Simulation summary

Compound; Symmetry; System; Method; Remark; Result
a-In-Sn-Zn-O with an In:Sn:Zn atomic ratio of 1:1:1; -; -; DD-PBE0; "a learned potential made the glass; not checked against measurements; larger cells give narrower gaps"; theoretical gap with tail states 2.83 eV
CuAl; C2/m; (001) surface, outer planes as cut: AlCu/Al/Cu/Cu at depths of 0.0/0.1/1.3/1.4 Å, axes: 12.1 × 4.1 × 6.9 Å; RPBE//rev-vdW-DF2; not checked against measurements; surface energy (at mid-range chemical potentials) 1.0 J/m2